Computed values

Q: What does PBE0-D3(BJ) on r2SCAN+rVV10 geometries give for the reaction Si-O + HF → Si-F + H-O of one molecule with one Si-O bond in amorphous SiOCN network in which 11% of the atoms are hydrogen (simulation cell Si40O40N18C10H14) (lowest value found among bonds of this type) (remark: barely checked against measurements; the glass is a bond-switching model; probably about 0.2 eV too low, to judge by coupled cluster on molecules)?
A: The energy of the activated complex relative to the free gas and the bare glass is 0.25 eV.

Task: estimate the r2SCAN on r2SCAN+rVV10 geometries result for the reaction P-O + NH3 → P-NH2 + H-O of one molecule with one P-O bond in phosphosilicate glass (P/Si molar ratio 0.125, simulated as Si32P4O74) (single representative site, bond length 1.55 Å, bond angle 147° at the leaving O, nearest neighbors 4 O for the attacked P and 1 P and 1 Si for the leaving O) (remark: barely checked against measurements; the glass is a bond-switching model; probably about 0.2 eV too low, to judge by coupled cluster on molecules).
Answer: energy of the activated complex relative to the free gas and the bare glass 1.80 eV and activation energy relative to the molecule's lowest-energy state next to the bond 1.93 eV

Task: estimate the r2SCAN+rVV10 result for the reaction [C6H6N]* + W(CO)6 → [C6H6N]W(CO)5* + CO at a full inhibitor layer of aniline (bound by aniline + OH* → C6H6N* + H2O; 4.5 per nm²), less one molecule per cell, on non-crystalline Al2O3 with 7.2 surface OH groups per square nanometer (1.11 nm² supercell) (remark: not checked against measurements; one patch of a glass that a learned potential made; the slab has a lower form).
Answer: ΔE_TS (vs. separated reactants) 1.35 eV, energy barrier with respect to the adsorbed state 1.83 eV, adsorbed-product state energy with respect to the isolated reactants 0.57 eV and reaction energy from the separated reactants to the separated products 0.58 eV

Task: estimate the rev-vdW-DF2//r2SCAN+rVV10 result for the reaction MoCl5 → MoCl4* + Cl* at a full inhibitor layer of butylamine (bound by BuNH2 → C4H10N* + ½ H2; 5.6 per nm²) on pristine (100) surface of TiN (1.78 nm² supercell) (remark: not checked against measurements; from a constrained structure, not a true saddle).
Answer: ΔE_TS (vs. separated reactants) -0.50 eV and shift of the transition-state energy by the inhibitor, inhibited less uninhibited surface, each at its best site 4.33 eV

Q: What does HSE06-D3(BJ)//r2SCAN+rVV10 give for the reaction [C2H3O2]* + Ti(NMe2)4 → NMe2* + [C2H3O2]Ti(NMe2)3 (Ti(NMe2)4 = tetrakis(dimethylamido)titanium) at a full inhibitor layer of acetic acid (bound by AcOH + OH* → C2H3O2* + H2O; 3.4 per nm²), less one molecule per cell, on non-crystalline SiO2 with 4.1 surface OH groups per square nanometer (1.45 nm² supercell) (remark: not checked against measurements; an unconfirmed saddle; one patch of a glass that a learned potential made; the slab has a lower form)?
A: The ΔE_TS (vs. separated reactants) is 0.01 eV and the energy barrier with respect to the adsorbed state is 0.86 eV.

Task: estimate the optB88-vdW//r2SCAN+rVV10 result for the reaction Mo(CO)6 → Mo(CO)5* + CO* at a full inhibitor layer of 2,2,6,6-tetramethyl-3,5-heptanedione (enol) (bound by Hthd → C11H19O2* + ½ H2; 1.3 per nm²) on clean W(110) (1.48 nm² supercell) (remark: not checked against measurements; from a constrained structure, not a true saddle; the top may be a constrained point on the way into the layer).
Answer: ΔE_TS (vs. separated reactants) 0.73 eV and shift of the transition-state energy by the inhibitor, inhibited less uninhibited surface, each at its best site 5.23 eV

Task: estimate the r2SCAN+rVV10 result for the reaction Si-C + NH3 → Si-NH2 + H-C of one molecule with one Si-C bond in amorphous SiBCN network in which 8% of the atoms are hydrogen (simulation cell Si28B24N54C8H10) (one bond chosen as representative, 1.81 Å long, coordination 2 N + 2 C at the attacked Si and 2 B + 2 Si at the leaving C, angles to the bond at that C 81°, 104°, 132°) (remark: barely checked against measurements; the glass is a bond-switching model; other bonds change too; this glass's gap and easiest reactions may be those of defects; probably about 0.2 eV too low, to judge by coupled cluster on molecules; the attacked bond doesn't fully break).
Answer: energy of the activated complex relative to the free gas and the bare glass 3.20 eV and activation energy relative to the molecule's lowest-energy state next to the bond 3.93 eV

Task: estimate the rev-vdW-DF2//r2SCAN+rVV10 result for the reaction O-[C3H9Si]* + HfCl4 → O-HfCl3* + [C3H9Si]Cl at a full inhibitor layer of (dimethylamino)trimethylsilane (bound by SiMe3(NMe2) + H* → SiC3H9* + C2H7N; 2.5 per nm²) on amorphous HfO2 with 6.7 OH per nm² (1.19 nm² cell) (remark: not checked against measurements; one patch of a glass that a learned potential made).
Answer: ΔE_TS (vs. separated reactants) 0.19 eV, energy barrier with respect to the adsorbed state 0.99 eV, adsorbed-product state energy with respect to the isolated reactants -1.05 eV and reaction energy from the separated reactants to the separated products -0.82 eV